- Sn₂Sc₅Sb (I4/mcm), neutral Sb-on-Sn antisite, 32-atom cell: HSE DOS near E_F (about ±0.4 eV) 0.849 states/eV per atom
- Ga3AlP2Sb2 (P3m1), (11-20) surface, 4.1 Å film: r²SCAN E_vac − E_VBM 5.60 eV
- FeMnTi₂(110) slab (Fm3̄m), 8.3 Å film: GGA-PBEsol WF 4.67 eV
- LaK₃Br₆(112̄0) slab (R3̄), 8.2 Å film: SOGGA conduction band minimum below the vacuum level 2.24 eV
- ordered In₀.₇₅Ga₀.₂₅Se₀.₇₅S₀.₂₅, Zn dopant on a Ga site in a sheet, 1 in 4: r2SCAN+rVV10 calculated largest spacing between adjacent energy levels near the Fermi level 1.374 eV, calculated gap between the highest occupied and lowest unoccupied levels 0.427 eV
- VMoW₂S₈ (Imm2), P dopant on a S site (site 3 of 4), 1 in 16: r2SCAN-L DOS near E_F (about ±0.4 eV) 0.420 states/eV per atom
- MgSbSe₂Br, (110)-cut slab, about 11 Å thick (on the ordered crystal's own axes), with I for the outermost Br: HISS+SOC conduction band minimum below the vacuum level 4.02 eV
- Sn₂ZnLu(100) slab (P4/nmm), 4.3 Å film: GGA-PBEsol WF 4.08 eV